{"compound": "beta-NaFeO2-type SnMgN2", "method": "AMSET without the carriers' screening of phonons (r2SCAN's bands fitted to HSE06's, with spin-orbit coupling)", "mobility of electrons at 300 K by AMSET [cm²/(V s)]": 788, "peak power factor with electrons at 300 K by AMSET [μW/(cm K²)]": 4.0, "Seebeck coefficient with 10¹⁹ electrons per cm³ at 300 K by AMSET [μV/K]": -99, "peak figure of merit with electrons at 300 K for an assumed lattice": 0.12, "mobility of electrons at 300 K by AMSET along the second-best axis [cm²/(V s)]": 788, "rate at which polar phonons scatter electrons in the pure crystal at 300 K [per ps]": 6.8}
{"compound": "Na2Tl3Cd2Te5", "space_group": "C2/m", "system": "start: r²SCAN", "method": "G0W0@r2SCAN", "quasiparticle weight Z at the Fermi level by G0W0 from r2SCAN": 0.665, "narrowing of the bands at the Fermi level by G0W0 from r2SCAN [%]": -7, "occupied bandwidth by G0W0 from r2SCAN [eV]": 6.49}
{"compound": "SnSe2O8", "space_group": "C2/c, No. 15", "method": "r2SCAN meta-GGA", "electronic permittivity by r2SCAN": 2.97}
{"compound": "Zn2Cu4Dy (211) surface", "space_group": "I4/mmm, No. 139", "method": "r2SCAN meta-GGA", "work function [eV]": 4.03}
{"compound": "CdAg2Li", "space_group": "Pmmn, No. 59", "method": "r2SCAN meta-GGA", "spin polarisation of the current, negative for the minority spin [%]": 0.00, "lowest plasma frequency of any direction [eV]": 6.47, "highest plasma frequency of any direction [eV]": 7.98, "resistivity times mean free path [10⁻¹⁶ Ω m²]": 11.2, "resistivity times mean free path, along the best axis [10⁻¹⁶ Ω m²]": 9.4, "resistivity times mean free path, along the worst axis [10⁻¹⁶ Ω m²]": 13.8}
{"compound": "NaNiSO4F", "space_group": "C2/c, No. 15", "method": "Meep, on r2SCAN+U with the gap of HSE06", "wire-grid extinction ratio at 365 nm [dB]": 0.0, "wire-grid transmittance at 365 nm [%]": 96}
{"compound": "Cd3PI3", "space_group": "Pm", "method": "r2SCANh", "remark": "without LO-TO splitting", "highest zone-center phonon frequency [cm⁻¹]": 341}
{"compound": "InY4N3 (10-12) surface", "space_group": "P63/mmc, No. 194", "method": "r2SCAN meta-GGA", "surface energy [J/m²]": 1.41}
{"compound": "InScSe2", "space_group": "R-3m, No. 166", "system": "temperature: 600, bands: hse06", "method": "Boltzmann transport at a constant relaxation time (r2SCAN's bands fitted to HSE06's, with spin-orbit coupling)", "Seebeck coefficient without doping at 600 K [μV/K]": 195}
{"compound": "NbMn", "space_group": "Pm-3m", "method": "r2SCAN+DMFT at 600 K with a fixed double counting", "remark": "with mostly assumed scattering", "paramagnet's electronic thermal conductivity at 600 K by DMFT [W/(m K)]": 53.9}
{"compound": "Pr2OS2", "space_group": "P21/c, No. 14", "method": "r2SCAN+rVV10", "volume [Å³ per atom]": 21.9}
{"compound": "orthorhombic perovskite GaLaO3", "method": "Boltzmann equation in r2SCAN", "share of the lattice thermal conductivity that is tunnelling between modes at 300 K by the Boltzmann equation in r2SCAN [%]": 12.57, "ratio of the best direction's lattice thermal conductivity to the worst's at 300 K by the Boltzmann equation in r2SCAN": 1.41, "lattice thermal conductivity in r2SCAN at 300 K in the worst direction [W/(m K)]": 3.87, "mean width of the phonons, as a share of their frequency, at 300 K by the Boltzmann equation in r2SCAN [%]": 3.04, "mean lattice thermal conductivity at 300 K by the Boltzmann equation in r2SCAN [W/(m K)]": 4.76}
{"compound": "TiZn2O4", "space_group": "C2/m, No. 12", "method": "r2SCAN meta-GGA", "shear modulus [GPa]": 52, "Young's modulus [GPa]": 128}
{"compound": "Ni3InSn2", "space_group": "P6/mmm", "system": "(30-31) surface, no spin", "method": "r2SCAN meta-GGA", "surface energy [J/m²]": 1.26}
{"compound": "ziesite (V2Cu2O7)", "system": "(011) slab", "method": "r2SCAN meta-GGA", "surface energy [J/m²]": 0.55}
{"compound": "ordered Mg0.75Cd0.25S", "space_group": "P-43m, No. 215", "method": "r2SCAN+rVV10", "static dielectric constant": 6.7}